The etch step (*GeH)(*Si)2Si(OH) + H2O(g) → (*GeH)(*Si)Si(OH)2 + *SiH (H2O breaking the Si-Si back bond) on (100)-oriented Si$_{0.5}$Ge$_{0.5}$ with a 2×1 surface whose dimer atoms each carry one H (reacting Si initially bonded to O (1.66 Å), Si (2.35 Å), Si (2.36 Å) and Ge (2.47 Å), breaking the 2.36 Å bond, cell area 1.22 nm²) was studied in r2SCAN+rVV10 (remark: one random arrangement of the alloy), where its μ$_⊥$(TS) − μ$_⊥$(initial surface) per cell, positive toward the vacuum equals 0.25 e Å, its Hirshfeld charge on the reacting O atom at the transition state equals -0.14 e, its Hirshfeld charge on the reacting H atom at the transition state equals 0.09 e and its Δμ$_z$ per cell (surface with adsorbed products − initial surface, z pointing out of the surface) equals 0.03 e Å.
Within r2SCAN+rVV10, the reaction H2O(g) + C2H5* → OH* + C2H6(g) (exchange with a surface group; the molecule's H atom bonds to the surface group's C atom, and the rest of the molecule stays on the surface) at a surface Al atom on AlN(0001) that is otherwise H-covered (H on three top atoms in four, a neighbouring Al bears H, 1.00 nm² cell) (remark: the surface rearranged as it relaxed) is found to have a change in the slab's outward dipole per supercell on going from the initial surface to the saddle point of 0.25 e Å and an outward dipole moment change Δμ per cell after the reaction step, relative to the surface before it, excluding any gas-phase product of -0.08 e Å.
The reaction Si-H* + SiH2Me2 → Si-SiHMe2* + H2 (ligand exchange on a hydrogen-ended surface) on Si(100)-(2×1), with one H on each dimer atom (1.18 nm² cell) was studied in r2SCAN+rVV10, where its change in the slab's outward dipole per supercell on going from the initial surface to the saddle point equals 0.54 e Å and its outward dipole moment change Δμ per cell after the reaction step, relative to the surface before it, excluding any gas-phase product equals 0.19 e Å.
Within r2SCAN+rVV10, the reaction PH2C(CH3)3(g) → PHC(CH3)3* + H* (dissociative adsorption) at the two atoms of one dimer (bare As and bare As) on clean AlAs(001)-c(4×4)β surface (site on the central dimer of its block, 1.28 nm² cell) (remark: other bonds change too) is found to have a dipole change Δp along the outward normal, adsorbed products vs. surface before the step of 0.53 e Å.
Within r2SCAN+rVV10, the reaction O-H* + O-SiH3* → (O)2SiH2* + H2 (later ligand exchange; following O-H* + SiH3(NiPr2) → O-SiH3* + HNiPr2; the grafted Si is bonded to two O of the surface) on hydroxylated monoclinic-phase HfO$_2$($\bar{1}$11) at 2.3 terminal plus 2.3 bridging OH per nm² (simulation box cross-sectional area: 1.31 nm2) (remark: the saddle covers only a later part of the step) is found to have a change in the slab's outward dipole per supercell on going from the initial surface to the saddle point of 0.02 e Å.
Within r2SCAN+rVV10, the etch step PF3(g) → F (on 2 Mg) + PF2 (on 2 Mg and 1 O), with the surface's Mg-O parted (PF3 breaking its P-F bond) on bare MgO(100) (1.41 nm² cell) (remark: the product is barely a minimum) is found to have a Δμ$_z$ per cell (surface with adsorbed products − initial surface, z pointing out of the surface) of -0.45 e Å.
Within r2SCAN+rVV10, the etch step *OH + *OH → *O + H2O(g) (H2O forming from OH and a neighbouring OH; once the site has reacted with 2 HBr) on bare (1$\bar{1}$02)-oriented α-Al$_2$O$_3$ surface (simulation box with 1.22 nm² in-plane area) is found to have a μ$_⊥$(TS) − μ$_⊥$(initial surface) per cell, positive toward the vacuum of -0.12 e Å, a position of the slab's highest occupied electronic level after the step and loss of any gaseous product (vacuum level set to zero) of -6.54 eV, an E$_{LUMO}$ of the reacted slab (E$_{vac}$ = 0, any gas product removed) of -2.69 eV and an outward surface dipole change per cell from before to after the step, with any gas-phase product removed of 0.03 e Å.
The reaction N-H* + TiBr4 → N-TiBr3* + HBr (first ligand exchange) on (0001) face of β-Si$_3$N$_4$ bearing 6.0 NH$_2$ and 6.0 NH per 100 Å² (simulation box cross-sectional area: 1.50 nm2) was studied in r2SCAN+rVV10, where its outward dipole moment change Δμ per cell after the reaction step, relative to the surface before it, excluding any gas-phase product equals -0.76 e Å.
Within r2SCAN+rVV10, the reaction O-H* + AlCl3 → O-AlCl2* + HCl (first ligand exchange) on monoclinic ZrO$_2$($\bar{1}$11) hydroxylated to 2.3 terminal OH/nm² and 2.3 bridging OH/nm², with 2.3 H$_2$O/nm² (simulation box cross-sectional area: 1.33 nm2) (remark: other bonds change too) is found to have a change in the slab's outward dipole per supercell on going from the initial surface to the saddle point of -0.75 e Å, an ε$_{HOMO}$ of the product slab relative to the vacuum level after removal of any volatile product of -7.12 eV, a post-reaction slab LUMO (vs. vacuum, any volatile product removed) of -2.87 eV and an outward dipole moment change Δμ per cell after the reaction step, relative to the surface before it, excluding any gas-phase product of -0.50 e Å.
Within r2SCAN+rVV10, the reaction AlMe3 → AlMe2* + Me* (dissociative adsorption) on clean α-quartz SiO$_2$(0001) terminated with Si–O–Si bridges (simulation box cross-sectional area: 1.44 nm2) (remark: another bond may react more easily; may be largely strain) is found to have a dipole change Δp along the outward normal, adsorbed products vs. surface before the step of 0.29 e Å.
Within r2SCAN+rVV10, the etch step *Ga + *NH2 + HCl(g) + H2O(g) → *Ga-Cl + H2O(g) + NH3(g) (HCl turning NH2 into NH3, with H2O as the proton's relay) on (NH$_2$ + H)/GaN(10$\bar{1}$0) (1 NH$_2$ per top Ga site, 1 H per top N site) (simulation box with 0.99 nm² in-plane area) is found to have an outward surface dipole change per cell from before to after the step, with any gas-phase product removed of -0.21 e Å.
The etch step (*Ge)2GeH2 → the surface without it + GeH2(g) (GeH2 leaving; once the site has reacted with 1 H2) on H-terminated Ge(111) (one H per surface Ge atom) (simulation box with 1.25 nm² in-plane area) was studied in r2SCAN+rVV10 (remark: includes the relief of any strain from the step before), where its outward surface dipole change per cell from before to after the step, with any gas-phase product removed equals -0.02 e Å.
Within r2SCAN+rVV10, the etch step F2(g) → F (on 1 O) + F (on 2 Zn) (F2 breaking its F-F bond) on bare amorphous InGaZnO4 (1.16 nm² cell) (remark: a lower product lies off this path; one patch of a glass that a learned potential made) is found to have a Δμ$_z$ per cell (surface with adsorbed products − initial surface, z pointing out of the surface) of -0.04 e Å.
The etch step (*NH)(*O)SiF2 + HF(g) → (*NH)SiF3 + *OH (HF breaking the Si-O back bond; once the site has reacted with 1 HF) on a-Si$_2$N$_2$O with coverages of 1.7 nm⁻² for NH$_2$, 3.4 nm⁻² for OH and 3.4 nm⁻² for NH (at the Si (initially F 1.58/1.60 Å, O 1.62 Å, N 1.68 Å) where the 1.62 Å bond breaks, 1.18 nm² cell area) was studied in r2SCAN+rVV10 (remark: its edge-sharing tetrahedra may be unusually reactive; one patch of a glass that a learned potential made; one site of one small amorphous model; the surface is metastable, as it has a lower form), where its Δμ$_z$ per cell (surface with adsorbed products − initial surface, z pointing out of the surface) equals -0.57 e Å.
Within r2SCAN+rVV10, the reaction C2H2(g) → C2H2* (addition to dangling bonds; one C atom bonds to the bare site) at a bare C atom on otherwise H-covered diamond(110) surface (one C neighbour carrying H, 1.07 nm² slab cell) is found to have a change in the slab's outward dipole per supercell on going from the initial surface to the saddle point of -0.17 e Å and a dipole change Δp along the outward normal, adsorbed products vs. surface before the step of -0.09 e Å.